Simulation summary

[GFN1-xTB (tight binding)] GeSi2N4 [P21/m, #11], -1% (010) biaxial strain: mean electron mass = 1.07 electron masses
[MACE-MPA-0 (machine-learned potential)] ordered YAl0.5Ga0.5O3 [R3, #146]: elastic constant C44 = 61.62 GPa, Poisson's ratio (Hill average) = 0.319, longitudinal speed of sound in a polycrystal = 7.067 km/s, transverse speed of sound in a polycrystal = 3.642 km/s, elastic Debye temperature = 528.9 K